Computed values

Task: estimate the DFT (r2SCAN) result for NiPtBa2S6 (No. 225) (at 2 GPa).
Answer: a 9.413 Å, mass density 5.740 g/cc, average nearest-neighbor distance 2.520 Å, shortest Pt–X distance (X in the first shell) 2.400 Å, first-shell Pt bond distance (max.) 2.400 Å and relative volume variation -2.363 %

Q: What does DFT (r2SCAN) give for Cu6Ba3SiGe2 (No. 12) (+0.75% biaxial strain in the (001) plane)?
A: The a is 7.364 Å, the lattice constant b is 12.75 Å, the lattice parameter c is 6.143 Å, the mass density is 6.071 g/cc, the average nearest-neighbor distance is 2.628 Å and the shortest Ba–X distance (X in the first shell) is 3.153 Å.

Q: What does r²SCAN+D3(BJ) give for Bi3Se4 (No. 166) (at 1 GPa)?
A: The a is 4.309 Å, the lattice parameter c is 36.91 Å, the mass density is 7.913 g/cc, the average nearest-neighbor distance is 2.895 Å, the shortest Se–X distance (X in the first shell) is 2.845 Å and the first-shell Se bond distance (max.) is 3.144 Å.
As measured, Bi3Se4 (R-3m) at ambient pressure has a = 4.29, c = 41.1 Å.

Q: What does DFT (PBEsol) give for AlAgMg2Te4 (No. 121)?
A: The a is 6.358 Å, the lattice parameter c is 12.48 Å, the mass density is 4.567 g/cc and the average nearest-neighbor distance is 2.683 Å.